Compound & System & Functional & Remark & Bonded O–Ga distance [Å] & Bonded O–Zn distance [Å] & Bonded O–In distance [Å] & O–Al(ads) bond length [Å] \\
\hline
bare amorphous InGaZnO4 & surface O atom (bonded to Ga, Zn and In, and to Al of the adsorbate; 1.9 Å below the adsorbate-free surface's top heavy atom) beside reacted AlMe3 (split into C2H6Al (on O and Zn) and CH3 (on In)), coverage 0.86 per nm² & r2SCAN+rVV10 & one small patch, and a learned potential made the glass; other products may be lower & 1.90 & 2.03 & 2.32 & 1.81 \\